First-principles data

The etch step (*O)SiF3 + *Si-F → *O-*Si + SiF4(g) (SiF4 leaving, with a neighbour's F; once the site has reacted with 1 HF) on F-terminated α-quartz SiO<sub>2</sub>(0001) (9.7 F/nm²) (1.44 nm² cell) was studied in r2SCAN+rVV10 (remark: so low a frequency is only rough), where its lower bound on the transition state's imaginary frequency equals 92 cm-1.